Computed values

* PtNiCuAl3 (R3m), Zn(Al) defect (next to 3 Al, 3 Cu, 3 Ni and 1 Pt), substituted fraction x = 1/12: PBEsol energy of substitution 0.71 eV
* NbSi2C3 (P3m1), B(C) defect (next to 1 Nb and 3 Si), substituted fraction x = 1/12: PBEsol energy of substitution 0.99 eV
* VMoN2 (P-3m1), W(Mo) defect (site 2 of 2), substituted fraction x = 1/8: PET-OMat-S (machine-learned potential) energy of substitution 0.26 eV
* Hf5VC2N4 (Cm), Ta substituting for Hf (site 3 of 5), 1 in 15: r2SCAN (remark: doubtful: it includes the strain energy of another functional's geometry) energy of substitution 2.30 eV
* Ba3N (P6_3/mcm), Sr(Ba) defect, substituted fraction x = 1/18: vdW-DF-C09 (remark: doubtful: it includes the strain energy of another functional's geometry) energy of substitution -0.19 eV
* MgZn5S3Se3 (P3m1), Cu substituting for Zn (site 1 of 5), 1 in 15: MACE-MPA-0 (machine-learned potential) energy of substitution 1.23 eV
* LaAu (Cmcm), Ag substituting for Au, under -0.5% of biaxial strain in the (001) plane, 1 in 12: PET-MAD-S 1.6 (machine-learned potential) energy of substitution 1.22 eV
* GeBi2Te4 (R-3m), Sb(Te) defect (3-fold site), substituted fraction x = 1/16: SevenNet-0 (machine-learned potential) (remark: doubtful: it includes the strain energy of another functional's geometry) energy of substitution 0.72 eV